Simulation summary

- AlTaO4 (space group C2/m), (110) surface, 10.9 Å film: DFT-PBE electron affinity 3.21 eV
- monoclinic WMo₃S₄Te₄ (space group Pm), V_Mo⁰ center (site 3 of 3), 24-site supercell: r2SCAN+rVV10 (remark: doubtful) cell spin magnetic moment 0.462 Bohr magnetons, max. atomic spin moment m_s 0.286 Bohr magnetons
- tetragonal Ag₂HgSiTe₄(100) slab (space group I-42m), slab thickness = 9.4 Å: DFT-r2SCAN electron affinity 4.94 eV
- cubic SrPtSi(001) slab (space group P2₁3), slab thickness = 6.5 Å: AM05 electron work function 2.89 eV
- SnSiO4 (space group I41md): DFT-PBEsol mean clamped-ion dielectric constant 4.024, long-wavelength index of refraction (isotropic average) 2.006, n_e − n_o 0.080
- hexagonal SiO₂ (space group P6₃22), B_Si center, 1 of 12 replaced: DFT-PBE cell spin magnetic moment 1.002 Bohr magnetons, max. atomic spin moment m_s 0.194 Bohr magnetons
- triclinic Sn₂Si₂SSe₇ (space group P1): PET-MAD-S 1.6 (machine-learned potential) polycrystalline shear modulus in the Voigt-Reuss-Hill approximation 13.12 GPa, E_VRH 32.51 GPa, ω_max(Γ) of the simulation cell 489.2 cm-1, energy relative to the composition-weighted average of Sn₄SSe₇ and Si₄SSe₇ in their C2 forms -14.39 meV atom⁻¹, Voigt-Reuss-Hill Poisson ratio ν_VRH 0.238, longitudinal sound speed in the polycrystalline material 2.996 km s⁻¹
- Sr2N (space group R-3m), (11-20) surface, 9.5 Å film: DFT-PBE electron work function 1.84 eV